MoZn7 (space group Fm-3m, #225) was studied in linear response in r²SCAN, where its electron-phonon coupling λ in r2SCAN, with any correction for spin-orbit coupling equals 0.28. Sr7Pd5 (space group C2/m) was studied in linear response in r²SCAN, where its electron-phonon coupling λ in r2SCAN, with any correction for spin-orbit coupling equals 0.23. LaIn3 (space group Pm-3m, #221) (spin-orbit: if heavy) was studied in linear response in r²SCAN, where its electron-phonon coupling λ in r2SCAN, with any correction for spin-orbit coupling equals 0.58. Within linear response in r²SCAN, Mg6RhAg5 (space group Immm, #71) is found to have an electron-phonon coupling λ in r2SCAN, with any correction for spin-orbit coupling of 0.26. Rh3In2S2 (space group R-3m) was studied in linear response in r²SCAN, where its electron-phonon coupling λ in r2SCAN, with any correction for spin-orbit coupling equals 0.44. Within linear response in r²SCAN, Nb7Rh (space group R-3m, #166) is found to have an electron-phonon coupling λ in r2SCAN, with any correction for spin-orbit coupling of 0.47. Within linear response in r²SCAN, Cu7Ag (space group Fm-3m, #225) is found to have an electron-phonon coupling λ in r2SCAN, with any correction for spin-orbit coupling of 0.14. B31 nickel monosilicide was studied in linear response in r²SCAN, where its electron-phonon coupling λ in r2SCAN, with any correction for spin-orbit coupling equals 0.22. MgAg2In (space group Fm-3m, #225) was studied in linear response in r²SCAN, where its electron-phonon coupling λ in r2SCAN, with any correction for spin-orbit coupling equals 0.31. Sc5Si6 (space group Cmmm) was studied in linear response in r²SCAN, where its electron-phonon coupling λ in r2SCAN, with any correction for spin-orbit coupling equals 0.24. Sc5SeS4 (space group R-3m) was studied in linear response in r²SCAN, where its electron-phonon coupling λ in r2SCAN, with any correction for spin-orbit coupling equals 0.84. Within linear response in r²SCAN, LaRh3B2 (space group P6/mmm) (spin-orbit: if heavy) is found to have an electron-phonon coupling λ in r2SCAN, with any correction for spin-orbit coupling of 0.83. Within linear response in r²SCAN, Ca3RhGa3 (space group C2/m) is found to have an electron-phonon coupling λ in r2SCAN, with any correction for spin-orbit coupling of 0.47. Ba5YO6 (space group C2/m, #12) was studied in linear response in r²SCAN, where its electron-phonon coupling λ in r2SCAN, with any correction for spin-orbit coupling equals 0.31. Within linear response in r²SCAN, B2 YIn is found to have an electron-phonon coupling λ in r2SCAN, with any correction for spin-orbit coupling of 0.26. TiGaGe (space group Cmcm) was studied in linear response in r²SCAN, where its electron-phonon coupling λ in r2SCAN, with any correction for spin-orbit coupling equals 0.41. Y3MgO (space group Pm-3m) was studied in linear response in r²SCAN, where its electron-phonon coupling λ in r2SCAN, with any correction for spin-orbit coupling equals 0.23. Sc5NbRu6 (space group Immm, #71) was studied in linear response in r²SCAN, where its electron-phonon coupling λ in r2SCAN, with any correction for spin-orbit coupling equals 0.25. Sc2RhIn (space group P4/mmm, #123) was studied in linear response in r²SCAN, where its electron-phonon coupling λ in r2SCAN, with any correction for spin-orbit coupling equals 0.63. Within linear response in r²SCAN, SrNiSi3 (space group I4mm, #107) is found to have an electron-phonon coupling λ in r2SCAN, with any correction for spin-orbit coupling of 0.43. La3Pd4Zn4 (space group Immm, #71) was studied in linear response in r²SCAN, where its electron-phonon coupling λ in r2SCAN, with any correction for spin-orbit coupling equals 0.51. Ba2Mg (space group I4/mmm) was studied in linear response in r²SCAN, where its electron-phonon coupling λ in r2SCAN, with any correction for spin-orbit coupling equals 0.36. MgAgIn2 (space group P4/mmm, #123) (spin-orbit: if heavy) was studied in linear response in r²SCAN, where its electron-phonon coupling λ in r2SCAN, with any correction for spin-orbit coupling equals 0.56. Within linear response in r²SCAN, Ba2Ga (space group I4/mmm, #139) is found to have an electron-phonon coupling λ in r2SCAN, with any correction for spin-orbit coupling of 0.41. Li3YIn4 (space group Fmm2, #42) (spin-orbit: if heavy) was studied in linear response in r²SCAN, where its electron-phonon coupling λ in r2SCAN, with any correction for spin-orbit coupling equals 0.63. Within linear response in r²SCAN, Ba3Nb2S7 (space group I4/mmm) is found to have an electron-phonon coupling λ in r2SCAN, with any correction for spin-orbit coupling of 0.31. Within linear response in r²SCAN, Sc5AsSe5 (space group C2/m, #12) is found to have an electron-phonon coupling λ in r2SCAN, with any correction for spin-orbit coupling of 0.24. ZrGe (space group Pnma) was studied in linear response in r²SCAN, where its electron-phonon coupling λ in r2SCAN, with any correction for spin-orbit coupling equals 0.13. TiGeSi (space group Cmcm, #63) (spin-orbit: if heavy) was studied in linear response in r²SCAN, where its electron-phonon coupling λ in r2SCAN, with any correction for spin-orbit coupling equals 0.23.